Simulation summary

- BNOSr(1 0 1̄) surface in P1̄, triclinic: DD-RSH-CAM, as a correction to r2SCAN (remark: about 0.6 eV less on a face of like energy) electron affinity by DD-RSH-CAM 0.21 eV, ionisation energy by DD-RSH-CAM at the most stable face 6.17 eV